DFT results

At the optB88-vdW//rev-vdW-DF2 level, the dissociation of Ti(CH3)Cl* into TiCl* and CH3* on the Al-terminated Al3Ti(110) slab precovered by Al(CH3) at 5.7 per nm² (1.4 nm² cell) (remark: the same calculation in rev-vdW-DF2 missed its lab check on clean surfaces' barriers; the layer has a lower arrangement that the search missed; the saddle has no imaginary mode on a rigid slab; the search may have missed a lower arrangement of the layer) shows an activation barrier from the adsorbed reactant of 0.68 eV and an energy of the transition state less that on the clean surface, both relative to the gas of -0.14 eV.